Calculated properties

Task: estimate the DFT-HSE06 result for SrRuAl2 [Cmcm].
Answer: DOS within ~0.2 eV of EF 0.609 states/eV per atom

Task: estimate the DFT-PBEsol result for Zr₂Ta₂NbCo [No. 12].
Answer: average volume per atom 18.1 Å³/atom

Q: What does DFT-r2SCAN give for Mn₂Al₂Si [No. 164]?
A: The E_f is -0.21 eV/atom.

Task: estimate the PET-OMat-S (machine-learned potential) result for Nb3W5 [Im-3m] (-1.2% biaxial strain in the (001) plane).
Answer: energy difference ΔE with respect to the unstrained lattice 6.243 meV atom⁻¹ and direction-averaged in-plane stress σip (positive for tension) -5.009 GPa

Task: estimate the HSEsol result for Pu4SeS3 [Pm-3m] (+2.4% biaxial strain in the (001) plane).
Answer: largest single-site spin moment (m_max) 5.161 Bohr magnetons

Q: What does BEEF-vdW give for La₄InGaN₂ [No. 187]?
A: The average volume per atom is 25.4 Å³/atom.

Q: What does DFT-PBEsol give for PbMg3SeTe3 [Pmm2] (remark: without LO-TO splitting)?
A: The highest Γ-point phonon frequency is 267 1/cm.

Task: estimate the DFT-r2SCAN result for MgB2Se4 [I4/m] (on the lattice of MgB2S4).
Answer: bulk elastic modulus 76 GPa

Q: What does RS-DDH give for C6H18Cl4P2Si [P21/c] (at 1 GPa)?
A: The calculated bandgap energy is 7.08 eV.

Q: What does r²SCAN-L give for Ba2NiAg3Si2 [P3m1]?
A: The DOS within ~0.2 eV of EF is 0.451 states/eV per atom.

Q: What does BEEF-vdW give for La2NiO4 [I4/mmm] (+3.6% shear strain between [100] and [001]) (remark: not the ground state; doubtful)?
A: The tangential stress is 2.108 GPa.

Q: What does DFT-HSE06 give for Sn₃O [No. 123]?
A: The calculated bandgap energy is 0.00 eV.

Q: What does MACE-MPA-0 (machine-learned potential) give for YCoNiAs₂ [No. 129]?
A: The second-order elastic constant C44 is 53.51 GPa, the Poisson's ratio (Voigt–Reuss–Hill average) is 0.334, the speed of sound (longitudinal, polycrystalline) is 5.077 km s⁻¹, the isotropic aggregate VS is 2.533 km s⁻¹ and the θD^el is 336.6 K.

Task: estimate the DFT-r2SCAN result for MgLa₂CoCu [No. 123] (fixed MgLa₂CoAg cell).
Answer: nearest-neighbor distance averaged over all atoms 2.748 angstrom and mean Cu-site bond distance (CN = 12) 3.611 angstrom

Q: What does SevenNet-0 (machine-learned potential) give for HgMnSeTe [No. 156]?
A: The E_f is -0.19 eV/atom.

Task: estimate the DFT-PBEsol result for Ba₂AgSbO₆ [No. 87] (under uniaxial strain of +2.4% in the [001] direction).
Answer: energy difference ΔE with respect to the unstrained lattice 1.899 meV atom⁻¹ and σ (uniaxial, tension positive) 1.757 GPa